InGaAlSb3 in Cm, neutral Sb interstitial, 36-atom cell, from the pure elements; PET-OMat-S (machine-learned potential); defect formation energy 2.54 eV
W3MoSe4Te4 in P3m1, neutral vacancy on the tellurium sublattice (V_Te) (site 4 of 4), 36-atom simulation cell, with respect to the elemental phases; LDA (remark: doubtful: it includes the strain energy of another functional's geometry); defect formation energy 2.81 eV
In3GaAl2Sb6 in P-4m2, neutral vacancy on the antimony sublattice (V_Sb) (site 3 of 3), 24-atom simulation cell, with respect to the elemental phases; PW91 (remark: doubtful: it includes the strain energy of another functional's geometry); defect formation energy 2.04 eV
ThPd4Al8 in C2/m, neutral vacancy on the aluminum sublattice (V_Al) (10-fold site), 26-atom simulation cell, with respect to the elemental phases; GGA-PBEsol; defect formation energy 1.72 eV
In2AlAs2Sb in Imm2, neutral arsenic-on-antimony antisite (As_Sb), 30-atom simulation cell, with respect to the elemental phases; PET-OMat-S (machine-learned potential); defect formation energy -0.46 eV
Ti2AlN in Cmcm, neutral vacancy on the titanium sublattice (V_Ti), 32-atom supercell, -0.5% in-plane biaxial strain, (10-10)-oriented in the ordered crystal's frame, pure-element reservoirs; GGA-PBE (remark: doubtful: it includes the strain energy of another functional's geometry); defect formation energy 3.54 eV
Cu3Au-type MnZn3, neutral oxygen interstitial defect (O_i), 32-atom cell, Mn-rich growth conditions; vdW-DF-C09 (remark: not the ground state; doubtful: it includes the strain energy of another functional's geometry); defect formation energy -1.98 eV
ZnSiN2 in P3m1, neutral copper interstitial defect (Cu_i), 36-atom simulation cell, with respect to the elemental phases; GGA-PBEsol; defect formation energy 2.11 eV
Cd4ZnSe4Te in Cm, neutral vacancy on the cadmium sublattice (V_Cd) (site 1 of 4), 30-atom simulation cell, with respect to the elemental phases; LDA (remark: doubtful: it includes the strain energy of another functional's geometry); defect formation energy 2.67 eV
PdNiP in P31m, neutral nickel-on-palladium antisite (Ni_Pd), 27-atom simulation cell, with respect to the elemental phases; GGA-PBE (remark: doubtful: it includes the strain energy of another functional's geometry); defect formation energy -0.17 eV
WMoTe4 in P-6m2, neutral Te vacancy (next to 3 W), 24-atom cell, from the pure elements; LDA (remark: doubtful: it includes the strain energy of another functional's geometry); defect formation energy 3.51 eV
TaWSSe3 in P3m1, neutral sulfur self-interstitial (S_i), 24-atom simulation cell, with respect to the elemental phases; rVV10; defect formation energy 1.84 eV
NbWTe4 in P-6m2, neutral niobium self-interstitial (Nb_i), 24-atom simulation cell, with respect to the elemental phases; rev-vdW-DF2; defect formation energy 1.21 eV
Sc2GaAlO6 in Cm, neutral H interstitial, 30-atom cell, from the pure elements; r²SCAN; defect formation energy 1.80 eV
Ga3AlAs3Sb in Pm, neutral antimony self-interstitial (Sb_i), 32-atom simulation cell, with respect to the elemental phases; r²SCAN (remark: doubtful: it includes the strain energy of another functional's geometry); defect formation energy 3.68 eV
Ti4Pt4Ge3Si in Amm2, neutral Ti vacancy (site 2 of 3), 24-atom cell, from the pure elements; r²SCAN (remark: doubtful: it includes the strain energy of another functional's geometry); defect formation energy 4.43 eV
HfSiSe in P4/nmm, neutral vacancy on the silicon sublattice (V_Si), 24-atom simulation cell, with respect to the elemental phases; GGA-PBE; defect formation energy 2.26 eV
ordered Sn0.25Si0.25Ge0.5 in R3m, neutral germanium-on-silicon antisite (Ge_Si), 28-atom simulation cell, with respect to the elemental phases; r²SCAN (remark: doubtful: it includes the strain energy of another functional's geometry); defect formation energy -0.18 eV
CaHfNi2C2 in P-4m2, neutral Ni-on-C antisite, 24-atom cell, from the pure elements; SevenNet-l3i5 (machine-learned potential); defect formation energy 2.60 eV
calcite-type GaBO3, neutral hydrogen interstitial defect (H_i), 40-atom simulation cell, with respect to the elemental phases; MACE-MPA-0 (machine-learned potential); defect formation energy 0.36 eV
Nb4CN2 in I-4m2, neutral nitrogen self-interstitial (N_i), 35-atom simulation cell, with respect to the elemental phases; MACE-MPA-0 (machine-learned potential); defect formation energy -1.09 eV
Ge7Si3 in Imm2, neutral Ge vacancy (site 4 of 4), 30-atom cell, Si-rich; GGA-PBE (remark: doubtful: it includes the strain energy of another functional's geometry); defect formation energy 2.32 eV
SnPtS2Se2 in P3m1, neutral vacancy on the sulfur sublattice (V_S) (next to 3 Sn), 24-atom simulation cell, with respect to the elemental phases; LDA (remark: doubtful: it includes the strain energy of another functional's geometry); defect formation energy 1.65 eV
HfS2, neutral S vacancy in a sheet, 36-atom cell, Hf-rich; PET-OMat-S (machine-learned potential); defect formation energy -0.14 eV
AlB2-type ZrB2, neutral vacancy on the zirconium sublattice (V_Zr), 24-atom cell, B-rich growth conditions; SCAN (remark: doubtful: it includes the strain energy of another functional's geometry); defect formation energy 2.77 eV
CaMgGe2Si2 in R3m, neutral C interstitial, 24-atom cell, from the pure elements; r²SCAN; defect formation energy 1.81 eV
Mo4SSe4Te3 in P3m1, neutral vacancy on the sulfur sublattice (V_S), 48-atom simulation cell, with respect to the elemental phases; PBE+D3(BJ); defect formation energy 3.72 eV
Ti5CN4 in C2/m, neutral vacancy on the nitrogen sublattice (V_N) (site 1 of 2), 30-atom simulation cell, with respect to the elemental phases; GGA-PBEsol; defect formation energy 2.83 eV
ZrGeTe4 in Cmc21, neutral Ge-on-Zr antisite, 36-atom cell, from the pure elements; GGA-PBEsol (remark: doubtful: it includes the strain energy of another functional's geometry); defect formation energy 3.48 eV
Al3As2Sb in Cm, neutral antimony-on-aluminum antisite (Sb_Al) (next to 3 As and 1 Sb), 30-atom simulation cell, with respect to the elemental phases; LAK (remark: doubtful: it includes the strain energy of another functional's geometry); defect formation energy 2.47 eV
Hf2CSn MAX phase, neutral vacancy on the tin sublattice (V_Sn), 32-atom simulation cell, with respect to the elemental phases; GGA-PBE (remark: doubtful: it includes the strain energy of another functional's geometry); defect formation energy 1.90 eV
ScInGaN3 in Imm2, neutral vacancy on the gallium sublattice (V_Ga), -2.4% biaxial strain in the (001) plane ({001} in the parent tetragonal cell), 30-atom supercell, referenced to the pure elements; SevenNet-l3i5+D3(BJ) (machine-learned potential); defect formation energy 6.74 eV